First-principles data

Calculations on the He–vacancy complex in W (tungsten) (Pm-3n) (lowest in energy of the symmetry-distinct W sites, He–W coordination number 14) with r2SCAN yield a lowest of the three local vibrational mode energies of He (host atoms fixed) of 34 meV, a second-lowest of the three local vibrational mode energies of He (host atoms fixed) of 64 meV and a vibrational quantum hν of He in a rigid host (stiffest of three modes) of 64 meV.